First-principles data

When ScCo$_{4}$Al$_{8}$ [I4/mmm] is calculated with PET-OMat-S (machine-learned potential), the formation energy from the elements is -0.51 eV atom⁻¹.
When TaNbSb2 [Imm2] is calculated with PBE, the formation energy from the elements is -0.07 eV atom⁻¹.
When Mo$_{2}$Nb$_{4}$C$_{3}$N$_{3}$ [P3m1] is calculated with vdW-DF, the formation energy from the elements is -0.74 eV atom⁻¹.
We ran PBE on HfTaNb$_{2}$N$_{4}$ [C2/m] and found that its formation energy from the elements is -1.18 eV atom⁻¹.
We ran SevenNet-l3i5 (machine-learned potential) on ZrPb$_{3}$ [I4/mmm] and found that its formation energy from the elements is 0.06 eV atom⁻¹.
We ran r2SCAN on rhombohedral PbZrO3 [R3m] and found that its formation energy from the elements is -2.76 eV atom⁻¹.
We ran r2SCAN on Ni2GeSi [P21] (remark: doubtful: it includes the strain energy of another functional's geometry) and found that its formation energy from the elements is -0.20 eV atom⁻¹.
When Fe$_{6}$PtNi [P-6m2] is calculated with PBEsol, the formation energy from the elements is 0.05 eV atom⁻¹.
We ran PBEsol on MgCoF$_{4}$ [Cmmm] and found that its formation energy from the elements is -2.55 eV atom⁻¹.
We ran revPBE on Mn$_{6}$InGaC$_{2}$ [P4/mmm] (remark: doubtful: it includes the strain energy of another functional's geometry) and found that its formation energy from the elements is -0.06 eV atom⁻¹.
When Ba$_{2}$GeVS$_{6}$ [P-3m1] is calculated with r2SCAN (remark: doubtful: it includes the strain energy of another functional's geometry), the formation energy from the elements is -1.34 eV atom⁻¹.
In experiments on ZnTe (F-43m), the formation enthalpy is -120.5 kJ/mol, or -0.6244 eV/atom (zincblende, 298 K). We ran PET-MAD-S 1.6 (machine-learned potential) on ZnTe [F-43m] and found that its formation energy from the elements is -0.60 eV atom⁻¹.
We ran rev-vdW-DF2 on AuScNI [R3m] and found that its formation energy from the elements is -0.63 eV atom⁻¹.
We ran r2SCAN on Zr2SnSiO8 [Pmmm] (remark: doubtful) and found that its formation energy from the elements is -2.88 eV atom⁻¹.
When beta-Cu2P2O7 [C2/m] is calculated with PBE, the formation energy from the elements is -1.60 eV atom⁻¹.
When RuCu$_{2}$Co$_{2}$ [I4/mmm] is calculated with PBE (remark: doubtful: it includes the strain energy of another functional's geometry), the formation energy from the elements is 0.24 eV atom⁻¹.
When Li$_{2}$Mg$_{2}$CO [R3m] is calculated with MACE-MPA-0+D3(BJ) (machine-learned potential), the formation energy from the elements is -0.81 eV atom⁻¹.
We ran rev-vdW-DF2 on ZrHf$_{2}$S$_{6}$ [P-3m1] and found that its formation energy from the elements is -1.72 eV atom⁻¹.
We ran WC on AlB$_{4}$N$_{5}$ [R3m] (remark: doubtful: it includes the strain energy of another functional's geometry) and found that its formation energy from the elements is -1.39 eV atom⁻¹.
When Sr$_{2}$HfTiO$_{6}$ [Pmm2] is calculated with PBE, the formation energy from the elements is -3.26 eV atom⁻¹.
We ran r2SCAN on Ag$_{2}$Sb$_{8}$O$_{21}$ [C2/m] and found that its formation energy from the elements is -1.26 eV atom⁻¹.
When Li2AgF3 [P-3m1] is calculated with PBE (remark: doubtful: it includes the strain energy of another functional's geometry), the formation energy from the elements is -2.27 eV atom⁻¹.
When TiNbCSi [R3m] is calculated with PET-OMat-S (machine-learned potential), the formation energy from the elements is -0.59 eV atom⁻¹.
We ran LDA on GaSc$_{5}$N$_{6}$ [P-6m2] (remark: doubtful: it includes the strain energy of another functional's geometry) and found that its formation energy from the elements is -1.92 eV atom⁻¹.